BF2GaO3Ra (space group P63/m); r2SCAN; electrons per atom (filled shells, Ga 4s) 0.5; band centre from the valence band top (filled shells, Ga 4s) -5.93 eV; electrons per atom (filled shells, Ga 4p) 0.7; band centre from the valence band top (filled shells, Ga 4p) -3.90 eV; electrons per atom (filled shells, B 2p) 1.0; band centre from the valence band top (filled shells, B 2p) -3.63 eV
Cs2TiF6 (cesium hexafluorotitanate) (space group P-3m1); r2SCAN; electrons per atom (filled shells, Cs 5p) 5.9; band centre from the valence band top (filled shells, Cs 5p) -3.89 eV; electrons per atom (filled shells, Ti 3d) 1.7; band centre from the valence band top (filled shells, Ti 3d) -2.18 eV; electrons per atom (filled shells, F 2p) 5.6; band centre from the valence band top (filled shells, F 2p) -1.05 eV
Ca4Pt2Zn3 (space group C2/m); r2SCAN; electrons per atom (filled shells, Pt 5d) 9.5; band centre from the Fermi level (filled shells, Pt 5d) -3.31 eV; electrons per atom (filled shells, Zn 3d) 10; band centre from the Fermi level (filled shells, Zn 3d) -7.34 eV
GaPt2SbZr2 (space group I-42d); r2SCAN; electrons per atom (filled shells, Zr 4d) 3.0; band centre from the valence band top (filled shells, Zr 4d) -2.27 eV; electrons per atom (filled shells, Pt 5d) 8.8; band centre from the valence band top (filled shells, Pt 5d) -3.88 eV; electrons per atom (filled shells, Ga 4s) 1.2; band centre from the valence band top (filled shells, Ga 4s) -6.20 eV
C4H12N4O7Zn (space group P-1); r2SCAN+rVV10; electrons per atom (filled shells, N 2p) 3.0; band centre from the valence band top (filled shells, N 2p) -6.03 eV; electrons per atom (filled shells, H 1s) 0.6; band centre from the valence band top (filled shells, H 1s) -5.16 eV
Ce3K3MgSe8 (space group R-3m); r2SCAN+rVV10; electrons per atom (filled shells, K 3p) 6.0; band centre from the Fermi level (filled shells, K 3p) -13.78 eV; electrons per atom (filled shells, Ce 5d) 2.0; electrons per atom (filled shells, Ce 4f) 1.0; band centre from the Fermi level (filled shells, Ce 4f) -0.99 eV; electrons per atom (filled shells, Se 4p) 4.8
PbPtRb (space group C2/m); r2SCAN; electrons per atom (filled shells, Pb 6p) 2.7; band centre from the Fermi level (filled shells, Pb 6p) -2.16 eV
C3Co3Mn4Sc2 (space group C2/c); r2SCAN; electrons per atom (filled shells, C 2p) 3.4; band centre from the Fermi level (filled shells, C 2p) -4.48 eV